Computed values

DFT (PBEsol) run on Zr-Ni compound Zr2Ni3 in Cmce, orthorhombic finished: volume per atom = 14.9 Å^3/atom
DFT (r2SCAN) run on Sr2Pd3ZnAl2Ga2 in I212121 finished: volume per atom = 20.1 Å^3/atom
hybrid DFT (HSE06) run on Al3Ga2La3O14Sn in P321, trigonal finished: volume per atom = 12.9 Å^3/atom
DFT (PBEsol) run on Ba-Pt-In compound BaPt2In in R-3m, rhombohedral finished: volume per atom = 25.2 Å^3/atom